formula & symmetry & system & theory & volume per atom [A^3/atom] \\
\hline
La4O3 & I4/mmm & +1% biaxial strain in the (001) plane & DFT-PBEsol & 19.4 \\
Ta$_3$MoN$_2$ & P3m1 & (0001) biaxial strain, ε = +1.5% & PET-MAD-S 1.6 (machine-learned potential) & 13.3 \\